Calculations on In2Pd3Zn [P4/mmm] with r²SCAN yield a ρ_0λ along c of 12.23 10⁻¹⁶ Ω m².

Calculations on Mg2AsCl [#123] with vdW-DF2 yield a min. optical phonon freq. at Γ (imag. as negative) of 51.67 cm^-1.